DFT results

formula; symmetry; case; functional; result
monoclinic Sc₅Si₆; P2/m, #10; Hf-on-Sc substitution (site 2 of 3), 1 in 20; HISS; density of states within about 0.4 eV of the Fermi level 0.308 states/eV per atom
Rb2Sb2Al2O7; P-3m1; (10-10) surface, 14.8 Å film; DFT-r2SCAN; surface energy 1.34 J/m²